Simulation summary

r2SCAN with a full core hole predicts that the O atom (of those within 4 Å) whose 1s level changes most at an O vacancy (charge +2) in low-density amorphous InGaZnO4 (4.75 g/cm³) (remark: such values missed their lab check; a learned potential made the glass; some sites aren't minima in HSE06; some sites include a lasting rearrangement of the glass) has a ⟨E_onset⟩ of O K-edge XAS over the 3 sites bound to 3 In and 1 Zn (σ = 0.25 Mb, 1 eV smearing, energy scale set by the measured ZnO peak) of 530.87 eV, a ⟨E_onset⟩ of O K-edge XAS over the 6 sites bound to 1 In and 2 Ga (σ = 0.25 Mb, 1 eV smearing, energy scale set by the measured ZnO peak) of 531.92 eV, a photon energy at which the O K-edge absorption cross-section rises to 0.25 Mb (mean of the 5 sites where the absorber is bonded to 1 In, 1 Ga and 1 Zn, 1 eV broadening, calibrated on the experimental ZnO peak) of 531.99 eV, a centroid of the O K-edge X-ray absorption spectrum between 528 and 548 eV, broadened by 1 eV, aligned to the experimental peak of ZnO and averaged over 36 sites of 538.47 eV, an O K-edge absorption centroid (528–548 eV, 1 eV broadening, calibrated to the measured ZnO peak, minimum over 36 sites) of 538.07 eV and a normalized first moment of the O K-edge XAS over 528–548 eV (1 eV broadening, energy axis aligned to the experimental ZnO peak, highest of 36 sites) of 539.01 eV. LAK with a full core hole on r2SCAN geometries predicts that an O atom (neighbours Zn at 1.90 Å (which has 4 O), In at 2.05 Å (5 O), In at 2.13 Å (5 O), Zn at 2.46 Å (5 O)) in amorphous In-Zn oxide (In:Zn = 2:1) (defect-free, quenched sample 8, 1 eV broadening, energy scale calibrated to ZnO's measured peak) (remark: such values missed their lab check; a learned potential made the glass) has an E_onset (O K-edge, σ = 0.25 Mb) of 531.45 eV, a centre of gravity of the oxygen K-edge X-ray absorption spectrum over 528–548 eV of 538.39 eV, an energy of the 1st of 3 peaks in the oxygen K-edge X-ray absorption spectrum of 532.9 eV, an O K-edge NEXAFS peak energy (2nd peak out of 3) of 534.5 eV and an energy of the 3rd of 3 absorption maxima at the oxygen K edge of 542.6 eV.